Calculated properties

r2SCAN+rVV10 run on H/Ru(0001) (1 ML, fcc hollow), C atom (in a molecule with no bond to the surface; bonded to H, 2 C and Hf; one of 5 alike) of intact adsorbed HfCp(NMe2)3, θ = 0.99 nm⁻² (remark: at best metastable, as a reacted form is lower) finished: bond length C-H = 1.08 Å, shortest bond length C-C = 1.41 Å, longest bond length C-C = 1.42 Å, bond length C-Hf = 2.50 Å, height above the adsorbate-free surface's top heavy atom = 5.3 Å
r2SCAN+rVV10 run on non-crystalline SiO2 carrying 4.1 fluorine atoms per nm² of surface, C atom (bonded to H and 2 N; C-N 1.32 to 1.33 Å) of intact adsorbed 1,2,4-triazole, θ = 0.69 nm⁻² (remark: one small patch, and a learned potential made the glass; the surface is metastable, as it has a lower form) finished: bond length C-H = 1.07 Å, height above the adsorbate-free surface's top heavy atom = 0.2 Å